Simulation summary

| Compound | Symmetry | Case | Method | Remark | Result |
|---|---|---|---|---|---|
| molybdenum hemicarbide | Pbcn | In_C, Δμi ≤ 0 and vacancy E_f ≥ 0 as the only bounds on the rich limits, no limits from other compounds | PBEsol on r2SCAN geometries | not checked against measurements | dissolution energy of In from bulk In (Mo-rich) 7.25 eV; dissolution energy of In from bulk In (C-rich) 7.86 eV |
| titanium disilicide | Cmcm | free-standing (110) slab, 1.82 nm thick,, 32-atomic-layer slab with two Si-terminated surfaces, each cleaved 0.40 Å above the underlying Si layer | DFT (r2SCAN) | - | N(EF) 0.311 states/(eV atom) |